formula	space group	case	theory	remark	result
Pd-Cu-Zn compound PdCuZn2	P4/mmm	Pt at the Pd position, 1 in every 8 substituted	PET-OMAD-S (machine-learned potential)	-	substitution energy -0.11 eV
Mo2 S3 Se1	Pmc2_1	two-dimensional crystal, 2-layer slab	r2SCAN+D3(BJ)-ATM	doubtful	electron affinity 4.86 eV
titanium nitride (Ti3N)	R-3c	Sn at the Ti position, 1 in every 24 substituted	HSE06 hybrid DFT	-	density of states within about 0.4 eV of the Fermi level 0.436 states/eV per atom
Ti3Te5	P-1	P substituting for Te (site 4 of 5), 1 in 20	r2SCAN meta-GGA	-	density of states within about 0.4 eV of the Fermi level 0.643 states/eV per atom